Calculated properties

1. Li24Nb7VO32 (R3m): r²SCAN density ρ 3.92 g/cc, energy above the convex hull of competing phases 11 meV per atom, cohesive energy Ec 5.40 eV/atom
2. ZrIr (Cmcm): r²SCAN density ρ 12.86 g/cc, energy above the convex hull of competing phases -124 meV per atom, cohesive energy Ec 7.38 eV/atom, N(EF) 0.33 per eV per atom
3. KZn(CO3)F (P-6c2): r²SCAN+rVV10 density ρ 3.42 g/cc, energy above the convex hull of competing phases -24 meV per atom, cohesive energy Ec 4.86 eV/atom
4. CaIrZn2 (Pnma): r²SCAN density ρ 7.96 g/cc, energy above the convex hull of competing phases 35 meV per atom, cohesive energy Ec 3.46 eV/atom, N(EF) 0.40 per eV per atom
5. MoCr2 (Fd-3m): r²SCAN density ρ 8.57 g/cc, energy above the convex hull of competing phases 305 meV per atom, cohesive energy Ec 3.90 eV/atom, N(EF) 1.38 per eV per atom
6. Th3InC2 (P63/mmc): r²SCAN density ρ 9.80 g/cc, energy above the convex hull of competing phases 2 meV per atom, cohesive energy Ec 6.34 eV/atom, N(EF) 0.73 per eV per atom
7. LaAu4Zn6 (P-6m2): r²SCAN density ρ 11.06 g/cc, energy above the convex hull of competing phases 10 meV per atom, cohesive energy Ec 2.81 eV/atom, N(EF) 0.41 per eV per atom
8. ScTe2 (P-3m1): vdW-DF3-opt2 density ρ 5.68 g/cc, energy above the convex hull of competing phases 119 meV per atom, N(EF) 0.65 per eV per atom
9. Ge2Te3 (R-3m): optB86b-vdW density ρ 6.47 g/cc, energy above the convex hull of competing phases 46 meV per atom, N(EF) 0.60 per eV per atom
10. ZrTiTe4 (P2/m): r²SCAN+rVV10 density ρ 6.18 g/cc, energy above the convex hull of competing phases 15 meV per atom, cohesive energy Ec 4.41 eV/atom, N(EF) 0.33 per eV per atom
11. YZrCo7 (R-3m): r²SCAN density ρ 7.94 g/cc, energy above the convex hull of competing phases 36 meV per atom, cohesive energy Ec 4.89 eV/atom, N(EF) 1.11 per eV per atom
12. Zn15BO16 (Cm): r²SCANh density ρ 5.71 g/cc, energy above the convex hull of competing phases 52 meV per atom
13. BaTm2S4 (Pnma): r²SCAN density ρ 5.74 g/cc, energy above the convex hull of competing phases -79 meV per atom [observed: density 5.75 g/cm³ (CaFe2O4 type, X-ray density)]
14. CaCo2Ga3 (Cmcm): r²SCAN density ρ 6.20 g/cc, energy above the convex hull of competing phases 25 meV per atom, cohesive energy Ec 3.68 eV/atom, N(EF) 0.52 per eV per atom
15. TiW3 (Immm): r²SCAN density ρ 15.71 g/cc, energy above the convex hull of competing phases 23 meV per atom, cohesive energy Ec 7.20 eV/atom, N(EF) 0.74 per eV per atom
16. Rh2VTe2 (Pbam): r²SCAN+rVV10 density ρ 8.48 g/cc, energy above the convex hull of competing phases 128 meV per atom, cohesive energy Ec 4.69 eV/atom, N(EF) 0.68 per eV per atom
17. Zr3Fe2Si3 (Cmcm): r²SCAN density ρ 6.09 g/cc, energy above the convex hull of competing phases 27 meV per atom, cohesive energy Ec 5.79 eV/atom, N(EF) 0.35 per eV per atom
18. Zr2Co2In (P4/mbm): r²SCAN+rVV10 density ρ 8.00 g/cc, energy above the convex hull of competing phases 3 meV per atom, cohesive energy Ec 5.27 eV/atom, N(EF) 0.73 per eV per atom
19. SnSbTe3 (P21/m): r²SCAN+rVV10 density ρ 6.36 g/cc, energy above the convex hull of competing phases 8 meV per atom, cohesive energy Ec 2.90 eV/atom, N(EF) 0.52 per eV per atom
20. Ti(CO3)2 (Pa-3): r²SCAN density ρ 2.62 g/cc, energy above the convex hull of competing phases 39 meV per atom, cohesive energy Ec 6.09 eV/atom
21. FeCo4Al (C2/m): r²SCAN density ρ 7.74 g/cc, energy above the convex hull of competing phases 57 meV per atom, cohesive energy Ec 4.72 eV/atom, N(EF) 0.73 per eV per atom
22. HoMn6Ge6 (P6/mmm): r²SCAN density ρ 8.20 g/cc, energy above the convex hull of competing phases 23 meV per atom, N(EF) 0.25 per eV per atom
23. Cd8Zn24Se32Br (R3m), ISPIN = 1: r²SCAN density ρ 5.33 g/cc, cohesive energy Ec 2.69 eV/atom, N(EF) 0.249 per eV per atom
24. GdNiIn (P-62m): r²SCAN density ρ 8.98 g/cc, energy above the convex hull of competing phases -2 meV per atom, cohesive energy Ec 4.20 eV/atom, N(EF) 0.61 per eV per atom
25. ThAu2Si2 (I4/mmm): r²SCAN density ρ 11.83 g/cc, energy above the convex hull of competing phases 2 meV per atom, cohesive energy Ec 5.00 eV/atom, N(EF) 0.30 per eV per atom
26. TaPd9Sn2 (P4/mmm): r²SCAN density ρ 12.09 g/cc, energy above the convex hull of competing phases 3 meV per atom, cohesive energy Ec 4.78 eV/atom, N(EF) 0.26 per eV per atom
27. Mg2CuAl (Cmcm): r²SCAN density ρ 3.35 g/cc, energy above the convex hull of competing phases 58 meV per atom, cohesive energy Ec 2.83 eV/atom, N(EF) 0.26 per eV per atom
28. ZrFe2SiC (Cmcm): r²SCAN density ρ 6.44 g/cc, energy above the convex hull of competing phases 99 meV per atom, cohesive energy Ec 5.90 eV/atom, N(EF) 0.36 per eV per atom
29. Ti2NbPd (Fm-3m): r²SCAN density ρ 7.66 g/cc, energy above the convex hull of competing phases 92 meV per atom, cohesive energy Ec 5.22 eV/atom, N(EF) 1.06 per eV per atom
30. CuCoO2 (P63/mmc): r²SCAN+U+rVV10 density ρ 6.60 g/cc, energy above the convex hull of competing phases -9 meV per atom
31. HfTa2N4 (Cmcm): r²SCAN density ρ 12.77 g/cc, energy above the convex hull of competing phases 56 meV per atom, cohesive energy Ec 7.35 eV/atom, N(EF) 0.35 per eV per atom
32. KTa2Nb2O6 (P4/mmm): r²SCAN density ρ 8.07 g/cc, energy above the convex hull of competing phases 9 meV per atom, cohesive energy Ec 6.77 eV/atom, N(EF) 0.20 per eV per atom